First-principles data

Calculations on decohesion at a (100) layer of interstitial boron atoms in Mo (space group Im-3m, no. 229) (2.52 B atoms/nm² (1 per 4 primitive surface cells), charge-neutral supercell, cleaved between atomic layers 1.58 Å apart) with RPBE on rescaled r2SCAN geometries (remark: not checked against measurements; may be of another magnetic state) yield an E_seg per B atom (bulk → relaxed cleavage surface, negative values weaken cohesion) of -2.57 eV, a relative change in relaxed work of separation with respect to the pure crystal of -17.1 % and a relaxed work of separation W_sep (both surfaces combined) of 4.94 J m⁻².